Computed values

We ran r2SCAN+rVV10 on the reaction O-H* + W(NtBu)2(NMe2)2 → O-W(NtBu)(NHtBu)(NMe2)2* (addition across a double bond) on α-cristobalite SiO2(101) with a single-silanol surface concentration of 4.9 × 10¹⁴ cm⁻² (1.63 nm² cell) and found that its ΔZPE‡ relative to the adsorbed pre-reaction complex is 0.00 eV, its zero-point energy of the transition state relative to that of the isolated reactants is 0.00 eV, its ΔZPE_ads (pre-reaction state) is 0.00 eV and its zero-point-energy change from the separated reactants to the product is 0.04 eV.

When the reaction N-H* + N-Ti(OiPr)3* → (N)2Ti(OiPr)2* + iPrOH (later ligand exchange; following N-H* + Ti(OiPr)4 → N-Ti(OiPr)3* + iPrOH; the grafted Ti is bonded to one NH of the surface) on β-Si3N4(0001) terminated with 6.0 NH2 and 6.0 NH groups per nm² (1.50 nm² cell) is calculated with r2SCAN+rVV10, the ΔE_ZPE for the activation barrier is -0.02 eV.

We ran r2SCAN+rVV10 on the reaction SiCl3* + H* → SiCl2* + HCl(g) (elimination from an adsorbed fragment; the group's Cl leaves with the other site's H, and its Si atom bonds to that site) at the two atoms of one dimer (Ge-SiCl3 and Ge-H) on H-terminated Ge(001)-(2×1) except at the reaction site (2.56 nm² cell) and found that its change in activation barrier due to zero-point energy is -0.06 eV and its zero-point vibrational contribution to the energy of reaction to the separated products is -0.06 eV.